{"formula": "dried amorphous SiO2, with strained, exposed Si and 1.4 free OH per nm²", "case": "reaction C4H9S* → C4H8 + SH* at a full inhibitor layer of butanethiol (bound by BuSH → C4H9S* + H*; 0.7 per nm²), 1.45 nm² cell", "xc": "transition-state theory on r2SCAN+rVV10", "remark": "this method missed its lab check on layers' densities and losses; one patch of a glass that a learned potential made; the slab has a lower form", "Arrhenius activation energy Ea,f of the forward step, T = 250 °C [eV]": 2.35, "log10 of the forward pre-exponential factor (in s⁻¹) at 250 °C": 14.4, "base-10 logarithm of the forward rate constant in s⁻¹ at 250 °C": -8.2, "log kb (base 10, backward reaction, s⁻¹) at 250 °C": -2.4}